Calculated properties

compound & case & method & remark & reaction energy per molecule (from the uncoated surface and the gas, negative if favourable) [eV] \\
\hline
(111) face of bare aluminum & ordered monolayer of the carboxylic acid C13H10O2 (R-COOH → RCOO* + ½ H2, R = biphenyl-4-yl), 2-molecule cell, 4.84 molecules/nm² & r2SCAN+rVV10 on rev-vdW-DF2 geometries & not checked against measurements; a thicker slab binds a little more weakly & -2.54 \\
(111) face of bare iridium & ordered monolayer of the alkyne C6H10 (R-C≡CH → RCC* + ½ H2, R = butyl), 1-molecule cell, 5.24 molecules/nm² & BEEF-vdW on rev-vdW-DF2 geometries & not checked against measurements; a thicker slab probably binds a little more strongly & -1.24 \\
bare Rh(111) & ordered monolayer of the phosphonic acid C6H7O3P (R-PO(OH)2 → RPO3H* + ½ H2, R = phenyl), 3.22 molecules per nm², 1 per cell & optB88-vdW on rev-vdW-DF2 geometries & not checked against measurements & -1.98 \\
bare (10$\bar{1}$0) surface of GaN & ordered monolayer of the phosphonic acid C11H26NO3P (R-PO(OH)2 → RPO3H* + H*, R = 11-aminoundecyl, H* on a surface anion), 2-molecule cell, 2.43 molecules/nm² & optB88-vdW on rev-vdW-DF2 geometries & not checked against measurements; protons moved, so the layer isn't quite the equation's product & -6.47 \\
bare (10$\bar{1}$0) surface of AlN & ordered monolayer of the alcohol C8H18O (R-OH → RO* + H*, R = octyl, H* on a surface anion), 1-molecule cell, 3.24 molecules/nm² & r2SCAN+rVV10 on rev-vdW-DF2 geometries & not checked against measurements & -3.92 \\
uncovered (110) surface of GeO$_{2}$ with the rutile structure & ordered monolayer of the amine C4H11N (R-NH2 → RNH2*, R = butyl), 1-molecule cell, 2.8 molecules/nm² & optB88-vdW on rev-vdW-DF2 geometries & not checked against measurements; sensitive to the slab's thickness & -2.29 \\
bare (110) surface of RuAl & ordered monolayer of the sulfonic acid C10H5F17O3S (R-SO3H → RSO3* + ½ H2, R = 1H,1H,2H,2H-perfluorodecyl), 2-molecule cell, 3.19 molecules/nm² & optB88-vdW on rev-vdW-DF2 geometries & not checked against measurements; r2SCAN+rVV10's magnetism here may be an artefact & -2.95 \\
(110) face of bare copper & ordered monolayer of the phosphonic acid C6H7O3P (R-PO(OH)2 → RPO3H* + ½ H2, R = phenyl), 1-molecule cell, 3.72 molecules/nm² & r2SCAN+rVV10 on rev-vdW-DF2 geometries & not checked against measurements; a thicker slab binds a little more weakly & -2.70 \\
bare anatase TiO2(101) & ordered monolayer of the carboxylic acid C8H8O2 (R-COOH → RCOO* + H*, R = benzyl, H* on a surface anion), 2.58 molecules per nm², 1 per cell & BEEF-vdW on rev-vdW-DF2 geometries & not checked against measurements & -1.27 \\